| Compound | Space group | Functional | Remark | Highest Γ-point phonon frequency [cm⁻¹] |
|---|---|---|---|---|
| MgHg4SeTe4 | Imm2 | r2SCAN | without LO-TO splitting | 259 |